crystal; symmetry; case; method; result
Nb2NiSe4; P-3m1; scheme: MBD-FI, parts: layers; HSE06+MBD-FI (on r²SCAN+rVV10's structures); exfoliation energy in HSE06+MBD-FI 25.4 meV/Å²
Mg₂Ga₂O₅; Ima2; -; r²SCAN+rVV10; "density-of-states mass of the electrons 0.32 mₑ; density-of-states mass of the holes 3.04 mₑ; electrons' least distance to the next band, among the states near their edge 3.55 eV; electron mass in the lightest direction 0.32 mₑ; electron mass in the heaviest direction 0.35 mₑ; distance from the electrons' edge to the other spin's 0.00 eV"
Zr₂Ge; I4/mcm; (332) face; r²SCAN; work function 3.95 eV
Pd3Se4; C2/m; -; r²SCAN+rVV10; formation energy -0.32 eV per atom